[HSE06] InGeTe3 (space group R-3): calculated band-gap energy = 1.28 eV
[r2SCAN] intermetallic Ti7Al6 (11-20) (space group R-3m): surface energy = 1.76 J/m^2
[PBEsol] MnCo3Ge2 (space group P-3m1): minimum eigenvalue of the electron-phonon resistivity tensor ρe-ph at 300 K = 12.90 μΩ·cm, average phonon-limited current spin polarization = 100 %, unsigned mean current spin polarisation with phonon scattering alone = 100 %, max. current spin polarization P_max over all directions (e–ph scattering only) = 100 %
[r2SCAN] AlSiCN (space group Pmn2_1): TDDFT reflectance at 58.4 nm = 33.3 %, TDDFT reflectance at 30.4 nm = 0.72 %, TD-DFT optical penetration depth δp at λ = 58.4 nm = 10.2 nm, TD-DFT optical penetration depth δp at λ = 30.4 nm = 42.5 nm
[r2SCAN] intermetallic Ti5Sn3 (11-22) (space group P6_3/mcm): surface energy = 1.57 J/m^2
[r2SCAN+rVV10] HfAs2 (space group Pnma), (210) surface: surface energy = 1.20 J/m^2
[r2SCAN] iron phosphide (Fe3P) (space group Fm-3m): ΔHf = -0.10 eV atom⁻¹; vs observed: Fe3P (I-4): formation enthalpy = -39 kcal/mol (298 K)
[r2SCAN] intermetallic FeCo4Ga (space group C2/m): net magnetization = 1.64 μ_B/atom
[r2SCAN] Cu2MgSiTe4 (space group I-42m): aa component of the lattice thermal conductivity tensor at 300 K (BTE with r2SCAN force constants) = 6.41 W/(m K), phonon thermal conductivity along b at 300 K from r²SCAN Boltzmann transport calculations = 6.41 W/(m K), lattice thermal conductivity along [001] at 300 K obtained by solving the BTE with r2SCAN force constants = 5.29 W/(m K), mean free path above which phonons carry half of the heat at 300 K (Boltzmann transport, r²SCAN) = 117.9 nm, isotopically pure average lattice thermal conductivity at 300 K (r2SCAN, BTE) = 6.17 W/(m K), four-phonon contribution to the total scattering rate of heat-carrying phonons at 300 K (BTE, r2SCAN) = 17.2 %
[r2SCAN+U] Li2BaMnV2O8 (01-11) (space group P-3): ionisation energy = 4.29 eV
[Eliashberg theory (on r2SCAN's linear response, with PBEsol's spin-orbit correction)] intermetallic Nb3W2Mo4 (space group P-3m1): γ (r2SCAN, with SOC correction if any) = 11.74 mJ/(mol K²), anisotropic Migdal–Eliashberg critical temperature Tc (r²SCAN, SOC-corrected where applicable) = 0.0 K, λe-ph = 0.24, isotropic Eliashberg Tc = 0.0 K, λ × mean-squared phonon energy from r2SCAN (SOC correction included, if any) = 134 meV², α²F-weighted log-average phonon energy from r2SCAN, including any correction for SOC = 21.4 meV
[PBEsol+DMFT at 600 K with U = 5 eV and no U on the anions, paramagnetic, at long wavelengths] inverse spinel NiFe2O4 (space group Imma), u: 5.0, double counting: following, bands: pbesol, kelvin: 600, wavelength: 633: static electronic refractive index (DFT+DMFT) = 2.18; vs observed: NiFe2O4 (trevorite, Fd-3m): refractive index = 2.3 (at 589 nm)
[HSE06] BaSe2S (space group P2_1): calculated band-gap energy = 2.08 eV
[r2SCAN+rVV10] Hf3Zn5 (space group Cmmm): shear elastic modulus = 37 GPa, modulus of elasticity = 101 GPa
[r2SCAN] intermetallic AcHg6 (space group P4/mmm): net magnetization = 0.00 μ_B/atom
[r2SCAN] beta-Zn2P2O7 (space group C2/m), (110) surface: ionisation energy = 7.74 eV